DFT results

compound  symmetry  method  remark  magnetization M [μ_B/atom]
Y2NS  R-3m  DFT-r2SCAN  -  0.00
orthorhombic Cu4In2Sn  Cmcm  DFT-r2SCAN  -  0.00
rhombohedral Ti4Os3  R-3  DFT-r2SCAN  -  0.00
MnTeO4  P2/c  DFT-HSE06  -  0.00
rhombohedral Mg3BeS4  R3m  DFT-r2SCAN  -  0.00
tetragonal CuZn2AlTe4  I-4  r2SCAN+rVV10  -  0.00
wurtzite ZnTe  -  HSE06+D3  -  0.00
monoclinic LaAgRu4O12  C2/m  DFT-r2SCAN  -  0.00
hexagonal LiTaW2ON4  P-6c2  DFT-r2SCAN  -  0.00
Cu2MgTiO4  C2/m  r2SCAN+U  -  0.00
tetragonal Ta5C4  I4/m  DFT-r2SCAN  -  0.00
orthorhombic Pr2NiSn4  Pnma  DFT-r2SCAN  4f moments left out  0.00
tetragonal Mg2BiI  I-42d  DFT-r2SCAN  -  0.00
tetragonal Tl2MgSnTe4  I-42m  r2SCAN+rVV10  -  0.00
triclinic Na2CaMg3Al2S8  P1  r2SCANh  -  0.00
tetragonal Ti2InN  P4/nmm  DFT-r2SCAN  -  0.00